Computed values

Hf2TiCu4Si4 (Immm, orthorhombic) | GGA-PBEsol | energy of formation -0.54 eV/atom
LaCuOTe (P4/nmm, tetragonal), V_La^{0} center, 32 atoms per supercell | r2SCAN meta-GGA | mean outward shift of the defect site's first shell of neighbours 0.266 Å | largest shift of a host atom 0.266 Å
CdI2-type HfTe2, Na_Hf center, 1 out of 9 | r2SCAN+D3(BJ) | substitution energy 2.62 eV
NaCl-type NaH, V_H^{0} center, in the hydrogen-rich limit, using a cell of 54 atoms | r2SCAN meta-GGA | defect formation energy 1.32 eV